| Formula | Space group | Method | Result |
|---|---|---|---|
| Mg3CrN3 | No. 194 | DFT (r2SCAN) | occupation n_3d per Cr atom 4.6; centroid of the occupied Cr 3d PDOS (E_VBM = 0) -3.12 eV; occupation n_2p per N atom 4.6; centroid of the occupied N 2p PDOS (E_VBM = 0) -3.86 eV |
| La2Pd4InSn3 | No. 115 | DFT (r2SCAN) | occupation n_5d per La atom 2.0; La 5d-band center vs. EF (occupied states) -2.09 eV; occupation n_4f per La atom 0.1; La 4f-band center vs. EF (occupied states) -1.68 eV; occupation n_4d per Pd atom 9.3; Pd 4d-band center vs. EF (occupied states) -3.28 eV |
| BaBe2Ge2O7 | No. 31 | DFT (r2SCAN) | occupation n_2p per O atom 5.1; centroid of the occupied O 2p PDOS (E_VBM = 0) -2.07 eV |
| RaCo2(AsO4)2 | R-3 | r²SCAN+U | occupation n_3d per Co atom 7.2; centroid of the occupied Co 3d PDOS (E_VBM = 0) -2.60 eV; occupation n_4s per As atom 0.5; centroid of the occupied As 4s PDOS (E_VBM = 0) -9.38 eV; occupation n_4p per As atom 1.2; centroid of the occupied As 4p PDOS (E_VBM = 0) -5.58 eV |
| Hg·NH3 | No. 39 | r²SCAN+rVV10 | occupation n_5d per Hg atom 10; Hg 5d-band center vs. EF (occupied states) -7.00 eV; occupation n_2p per N atom 4.4; N 2p-band center vs. EF (occupied states) -6.40 eV; occupation n_1s per H atom 0.5; H 1s-band center vs. EF (occupied states) -8.25 eV |
| NbF5 (niobium pentafluoride) | No. 62 | r²SCAN+rVV10 | occupation n_4d per Nb atom 2.2; centroid of the occupied Nb 4d PDOS (E_VBM = 0) -2.85 eV; occupation n_2p per F atom 5.4; centroid of the occupied F 2p PDOS (E_VBM = 0) -1.43 eV |
| C22H38Cl2O8P2Pt | No. 2 | r²SCAN+rVV10 | occupation n_5d per Pt atom 8.8; centroid of the occupied Pt 5d PDOS (E_VBM = 0) -1.97 eV; occupation n_1s per H atom 0.7; centroid of the occupied H 1s PDOS (E_VBM = 0) -4.93 eV; occupation n_2p per C atom 2.8; centroid of the occupied C 2p PDOS (E_VBM = 0) -5.03 eV |
| RbTl2HgBr5 | No. 140 | r²SCAN+rVV10 | occupation n_4p per Rb atom 6.0; centroid of the occupied Rb 4p PDOS (E_VBM = 0) -9.78 eV; occupation n_6s per Tl atom 1.9; centroid of the occupied Tl 6s PDOS (E_VBM = 0) -3.64 eV; occupation n_6p per Tl atom 0.9; occupation n_5d per Hg atom 10 |
| TlPbNpBr6 | No. 163 | r²SCAN+U | occupation n_6d per Np atom 1.7; occupation n_5f per Np atom 4.2; centroid of the occupied Np 5f PDOS (E_VBM = 0) -0.36 eV; occupation n_4p per Br atom 5.4; centroid of the occupied Br 4p PDOS (E_VBM = 0) -2.37 eV |
| KCoC4O4 | No. 15 | DFT (r2SCAN) | occupation n_2p per O atom 4.5; centroid of the occupied O 2p PDOS (E_VBM = 0) -6.16 eV |
| Ca3Ge2As4 | P21/c | DFT (r2SCAN) | occupation n_4s per Ge atom 1.3; centroid of the occupied Ge 4s PDOS (E_VBM = 0) -9.26 eV; occupation n_4p per Ge atom 2.5; occupation n_4s per As atom 1.7; centroid of the occupied As 4s PDOS (E_VBM = 0) -10.21 eV; occupation n_4p per As atom 4.3 |
| Fe2Pt6Au | C2/m | DFT (r2SCAN) | occupation n_3d per Fe atom 6.4; Fe 3d-band center vs. EF (occupied states) -3.87 eV; occupation n_5d per Pt atom 9.0; Pt 5d-band center vs. EF (occupied states) -3.43 eV; occupation n_5d per Au atom 9.7; Au 5d-band center vs. EF (occupied states) -4.84 eV |
| CsK2NpCl6 | No. 14 | r²SCAN+U | occupation n_5p per Cs atom 6.0; centroid of the occupied Cs 5p PDOS (E_VBM = 0) -8.11 eV; occupation n_3p per K atom 6.0; centroid of the occupied K 3p PDOS (E_VBM = 0) -13.54 eV; occupation n_6d per Np atom 1.7; occupation n_5f per Np atom 4.2 |
| NiPdCuZn | No. 216 | DFT (r2SCAN) | occupation n_3d per Ni atom 9.0; Ni 3d-band center vs. EF (occupied states) -1.31 eV; occupation n_4d per Pd atom 9.5; Pd 4d-band center vs. EF (occupied states) -3.38 eV; occupation n_3d per Cu atom 9.8; Cu 3d-band center vs. EF (occupied states) -2.59 eV |
| CaAl6(SO4)4(OH)12 | R-3m | r²SCAN+rVV10 | occupation n_2p per O atom 5.0; centroid of the occupied O 2p PDOS (E_VBM = 0) -3.12 eV |
| Tl2In2SnI6 | No. 12 | r²SCAN+rVV10 | occupation n_5s per Sn atom 2.0; centroid of the occupied Sn 5s PDOS (E_VBM = 0) -5.73 eV; occupation n_5p per Sn atom 1.6; occupation n_5p per I atom 5.2; centroid of the occupied I 5p PDOS (E_VBM = 0) -2.24 eV |